Calculated properties

CoNi2Cd (P4/mmm) | MS-B86bl | N(E) within ~0.2 eV of EF: 1.040 states/eV per atom | avg. Fermi velocity vF: 2.600 10⁵ m/s | spin polarization P close to the Fermi level: -69.49 % | highest spin moment of any atom: 1.988 μB
Nb3Si2 (P4/mbm) | DFT-PBEsol | N(E) within ~0.2 eV of EF: 0.698 states/eV per atom
CrSi (P213), -3% uniaxial strain along [110] | BEEF-vdW | N(E) within ~0.2 eV of EF: 1.084 states/eV per atom | ΔE vs. the undeformed cell: 11.66 meV per atom | uniaxial normal stress (compression negative): -10.19 GPa
TaPt2Se3Te3 (P3m1) | r2SCAN+D3(BJ) | N(E) within ~0.2 eV of EF: 0.421 states/eV per atom